First-principles data

crystal	case	theory	remark	result
amorphous Ga-Zn oxide (Ga:Zn = 1:5)	O atom (bonded to 1 Ga and 2 Zn at 1.81 to 1.95 Å), defect-free, quenched sample 3	r2SCAN with semicore states	such values missed their lab check; a learned potential made the glass	C_Q(¹⁷O) -4.61 MHz
amorphous Ga-Zn-O with Ga:Zn = 5:1	O atom (bonded to 1 Ga and 2 Zn; 3.78 Å from the defect) at interstitial H (charge -1; as a hydroxyl; nearest metals Ga at 2.5 Å, Ga at 2.5 Å, Ga at 2.5 Å, Zn at 2.6 Å and Ga at 3.2 Å)	HSE06 on r2SCAN geometries	such values missed their lab check; a learned potential made the glass; metals trap two of the electrons	C_Q(¹⁷O) 5.37 MHz
amorphous In-Zn-O with In:Zn = 1:5	O atom (bonded to 4 Zn; 3.93 Å from the defect) at interstitial H (charge -1; as a hydroxyl; nearest metals Zn at 2.4 Å, Zn at 2.4 Å, Zn at 2.6 Å, Zn at 2.8 Å and In at 2.9 Å)	LAK on r2SCAN geometries	such values missed their lab check; a learned potential made the glass; it may ionize in a larger cell; metals trap two of the electrons, and in HSE06 such forms are almost never as stable as charge +1	C_Q(¹⁷O) 4.79 MHz
amorphous In-Zn-O with In:Zn = 5:1	O atom (bonded to 2 In and 2 Zn at 1.91 to 2.18 Å), defect-free, quenched sample 4	r2SCAN with semicore states	such values missed their lab check; a learned potential made the glass; the sign means little, as η is near 1	C_Q(¹⁷O) 2.23 MHz
amorphous In-Ga-Zn-O (In:Ga:Zn = 10:1:1)	O atom (bonded to 3 In and 1 Zn at 2.08 to 2.22 Å), defect-free, quenched sample 5	LAK on r2SCAN geometries	such values missed their lab check; a learned potential made the glass	C_Q(¹⁷O) -4.14 MHz
amorphous In-Ga-O with In:Ga = 1:5	O atom (bonded to 3 Ga at 1.85 to 1.93 Å), defect-free, quenched sample 6	LAK on r2SCAN geometries	such values missed their lab check; a learned potential made the glass	C_Q(¹⁷O) 5.21 MHz
amorphous In-Ga oxide (In:Ga = 2:1)	O atom (bonded to 3 In; 2.92 Å from the defect) at an O vacancy holding one H (charge +1; as H on metal; the missing O was bonded to 2 In and 1 Ga; nearest metals Ga at 2.0 Å, In at 2.1 Å, In at 2.2 Å, In at 3.4 Å and In at 3.6 Å)	LAK on r2SCAN geometries	such values missed their lab check; a learned potential made the glass; includes a lasting rearrangement of the glass	C_Q(¹⁷O) 5.23 MHz
amorphous In-Ga-O with In:Ga = 1:2	O atom (bonded to 2 In and 1 Ga; 3.06 Å from the defect) at an O vacancy (charge 0; the missing O was bonded to 3 Ga; nearest metals Ga at 1.6 Å, Ga at 1.7 Å, Ga at 2.3 Å, Ga at 2.9 Å and Ga at 3.1 Å)	HSE06 on r2SCAN geometries	such values missed their lab check; a learned potential made the glass	C_Q(¹⁷O) 3.16 MHz
amorphous In-Zn-O with In:Zn = 2:1	O atom (bonded to 4 In; 3.90 Å from the defect) at interstitial H (charge -1; as H on metal; nearest metals In at 1.8 Å, Zn at 2.2 Å, Zn at 2.5 Å, In at 2.7 Å and In at 3.0 Å)	LAK on r2SCAN geometries	such values missed their lab check; a learned potential made the glass; usually not the lowest form at this charge; includes a lasting rearrangement of the glass	C_Q(¹⁷O) 1.77 MHz
amorphous In-Ga oxide (In:Ga = 1:1)	O atom (bonded to 2 In and 2 Ga; 2.69 Å from the defect) at an O vacancy holding one H (charge -1; as H on metal; the missing O was bonded to 1 In and 3 Ga; nearest metals In at 1.5 Å, Ga at 1.7 Å, Ga at 2.1 Å, Ga at 2.7 Å and Ga at 3.0 Å)	r²SCAN	such values missed their lab check; a learned potential made the glass; metals trap two of the electrons, and in HSE06 such forms are almost never as stable as charge +1; includes a lasting rearrangement of the glass	C_Q(¹⁷O) -3.08 MHz; η (EFG) 0.15
amorphous Ga-Zn oxide (Ga:Zn = 1:1)	O atom (bonded to 2 Ga and 2 Zn; 2.51 Å from the defect) at interstitial H (charge -1; as H on metal; nearest metals Ga at 1.6 Å, Zn at 2.2 Å, Ga at 2.5 Å, Zn at 2.9 Å and Zn at 3.0 Å)	r²SCAN	such values missed their lab check; a learned potential made the glass; usually not the lowest form at this charge	C_Q(¹⁷O) -2.48 MHz; η (EFG) 0.83
amorphous In-Ga-Zn-O (In:Ga:Zn = 2:1:3)	O atom (bonded to 2 In and 2 Zn; 3.79 Å from the defect) at an O vacancy holding one H (charge +1; as H on metal; the missing O was bonded to 3 In and 1 Zn; nearest metals In at 2.0 Å, Zn at 2.3 Å, In at 2.4 Å, In at 2.5 Å and Zn at 2.8 Å)	r²SCAN	such values missed their lab check; a learned potential made the glass	C_Q(¹⁷O) 3.28 MHz; η (EFG) 0.41
amorphous In-Ga-Zn-O (In:Ga:Zn = 2:1:1)	O atom (bonded to 2 In, 1 Ga and 1 Zn at 1.93 to 2.44 Å), defect-free, quenched sample 8	LAK on r2SCAN geometries	such values missed their lab check; a learned potential made the glass	C_Q(¹⁷O) -3.40 MHz
amorphous Ga-Zn oxide (Ga:Zn = 2:1)	O atom (bonded to 1 Ga and 2 Zn; 2.62 Å from the defect) at interstitial H (charge +1; as a hydroxyl; nearest metals Ga at 2.4 Å, Ga at 2.6 Å, Zn at 2.6 Å, Ga at 2.6 Å and Zn at 3.2 Å)	LAK on r2SCAN geometries	such values missed their lab check; a learned potential made the glass; the sign means little, as η is near 1	C_Q(¹⁷O) -2.98 MHz
amorphous In-Ga-Zn oxide (In:Ga:Zn = 1:2:1)	O atom (bonded to 3 In and 1 Ga; to 3 In without the defect; 2.99 Å from the defect) at interstitial H (charge -1; as H on metal; nearest metals Zn at 1.6 Å, Ga at 1.8 Å, Ga at 2.6 Å, Ga at 3.2 Å and In at 3.2 Å)	r²SCAN	such values missed their lab check; a learned potential made the glass; usually not the lowest form at this charge; includes a lasting rearrangement of the glass	C_Q(¹⁷O) 1.85 MHz; η (EFG) 0.78
amorphous In-Ga-Zn-O (In:Ga:Zn = 1:1:4)	O atom (bonded to 1 In, 1 Ga and 1 Zn; 3.29 Å from the defect) at an O vacancy (charge 0; the missing O was bonded to 3 Zn; nearest metals Zn at 1.6 Å, Zn at 1.7 Å, Zn at 2.1 Å, Zn at 3.0 Å and Zn at 3.0 Å)	r²SCAN	such values missed their lab check; a learned potential made the glass	C_Q(¹⁷O) 4.64 MHz; η (EFG) 0.63
amorphous In-Ga-Zn-O (In:Ga:Zn = 3:2:1)	O atom (bonded to 2 In and 1 Zn; to 2 In, 1 Ga and 1 Zn without the defect; 3.29 Å from the defect) at interstitial H (charge -1; as a hydroxyl; nearest metals Ga at 2.5 Å, In at 2.6 Å, Zn at 2.6 Å, Zn at 3.0 Å and In at 3.1 Å)	HSE06 on r2SCAN geometries	such values missed their lab check; a learned potential made the glass; it may ionize in a larger cell; metals trap two of the electrons, and in HSE06 such forms are almost never as stable as charge +1; includes a lasting rearrangement of the glass	C_Q(¹⁷O) 3.67 MHz
a-InGaZnO₄ (cooling rate 3 K/ps)	O atom (bonded to 2 Ga and 1 Zn; 2.61 Å from the defect) at an O vacancy holding one H (charge -1; as H on metal; the missing O was bonded to 2 Ga and 2 Zn; nearest metals Ga at 1.6 Å, Zn at 1.7 Å, Zn at 2.0 Å, Ga at 2.5 Å and Zn at 3.4 Å)	LAK on r2SCAN geometries	such values missed their lab check; a learned potential made the glass; it may ionize in a larger cell; metals trap two of the electrons, and in HSE06 such forms are almost never as stable as charge +1	C_Q(¹⁷O) 3.65 MHz
amorphous In-Ga oxide (In:Ga = 3:1)	O atom (bonded to 3 In; 1.50 Å from the defect) at an O vacancy holding two H (charge +2; as one H on metal and a hydroxyl; the missing O was bonded to 4 In; nearest metals In at 2.2 Å, In at 2.2 Å, In at 2.2 Å, In at 2.7 Å and In at 3.8 Å)	r²SCAN	such values missed their lab check; a learned potential made the glass	C_Q(¹⁷O) 4.34 MHz; η (EFG) 0.38
non-crystalline In₂O₃	O atom (bonded to 4 In; 2.87 Å from the defect) at an O vacancy holding one H (charge +1; as H on metal; the missing O was bonded to 4 In; nearest metals In at 1.9 Å, In at 2.2 Å, In at 2.2 Å, In at 2.7 Å and In at 3.4 Å)	r²SCAN	such values missed their lab check; a learned potential made the glass; the sign means little, as η is near 1	C_Q(¹⁷O) -1.87 MHz; η (EFG) 0.90
amorphous In-Zn-O with In:Zn = 1:1	O atom (bonded to 1 In and 3 Zn; 1.68 Å from the defect) at interstitial H (charge +1; as a hydroxyl; nearest metals Zn at 2.3 Å, Zn at 2.3 Å, Zn at 2.6 Å, In at 2.6 Å and In at 2.8 Å)	r²SCAN	such values missed their lab check; a learned potential made the glass	C_Q(¹⁷O) 1.76 MHz; η (EFG) 0.49
amorphous In-Ga-Zn-O (In:Ga:Zn = 5:1:6)	O atom (bonded to 2 In and 2 Zn at 1.93 to 2.21 Å), defect-free, quenched sample 5	LAK on r2SCAN geometries	such values missed their lab check; a learned potential made the glass	C_Q(¹⁷O) 1.25 MHz
non-crystalline Ga₂O₃	O atom (bonded to 3 Ga; 2.79 Å from the defect) at an O vacancy holding one H (charge -1; as H on metal; the missing O was bonded to 3 Ga; nearest metals Ga at 1.4 Å, Ga at 1.7 Å, Ga at 2.1 Å, Ga at 3.1 Å and Ga at 3.5 Å)	r²SCAN	such values missed their lab check; a learned potential made the glass; metals trap two of the electrons	C_Q(¹⁷O) 6.18 MHz; η (EFG) 0.11
amorphous In-Ga-Zn-O (In:Ga:Zn = 2:1:2)	O atom (bonded to 2 In and 2 Zn; 3.80 Å from the defect) at an O vacancy (charge 0; the missing O was bonded to 1 Ga and 3 Zn; nearest metals Zn at 1.2 Å, Ga at 1.9 Å, Zn at 2.3 Å, Zn at 2.6 Å and Zn at 3.6 Å)	LAK on r2SCAN geometries	such values missed their lab check; a learned potential made the glass	C_Q(¹⁷O) -1.21 MHz
amorphous In-Ga-Zn-O (In:Ga:Zn = 1:1:2)	O atom (bonded to 2 Ga and 1 Zn; 2.63 Å from the defect) (the higher in coupling of 2 such) at an O vacancy with one H 3.7 Å away (charge -1; as H on metal; the missing O was bonded to 2 Ga and 1 Zn; the metals nearest to the vacant site are Zn at 1.4 Å, In at 1.9 Å, Zn at 2.3 Å, Ga at 3.0 Å and Zn at 3.3 Å)	LAK on r2SCAN geometries	such values missed their lab check; a learned potential made the glass; metals trap two of the electrons, and in HSE06 such forms are almost never as stable as charge +1	C_Q(¹⁷O) 5.83 MHz
amorphous Ga-Zn-O with Ga:Zn = 1:2	O atom (bonded to 1 Ga and 3 Zn; 3.13 Å from the defect) at an O vacancy holding two H (charge +2; as one H on metal and a hydroxyl; the missing O was bonded to 1 Ga and 3 Zn; nearest metals Ga at 1.7 Å, Zn at 2.1 Å, Zn at 2.3 Å, Zn at 2.9 Å and Ga at 3.4 Å)	r²SCAN	such values missed their lab check; a learned potential made the glass	C_Q(¹⁷O) -2.02 MHz; η (EFG) 0.62
amorphous In-Ga-Zn-O (In:Ga:Zn = 4:1:1)	O atom (bonded to 3 In; 3.20 Å from the defect) at an O vacancy (charge +2; the missing O was bonded to 4 In; nearest metals In at 2.2 Å, In at 2.5 Å, In at 2.5 Å, In at 2.6 Å and In at 3.1 Å)	HSE06 on r2SCAN geometries	such values missed their lab check; a learned potential made the glass	C_Q(¹⁷O) 4.47 MHz
amorphous In-Zn-O with In:Zn = 1:2	O atom (bonded to 3 In and 1 Zn; 3.21 Å from the defect) at an O vacancy holding one H (charge +1; as H on metal; the missing O was bonded to 2 In and 2 Zn; nearest metals Zn at 1.9 Å, In at 2.3 Å, Zn at 2.6 Å, In at 2.7 Å and Zn at 3.1 Å)	LAK on r2SCAN geometries	such values missed their lab check; a learned potential made the glass; the sign means little, as η is near 1	C_Q(¹⁷O) 1.88 MHz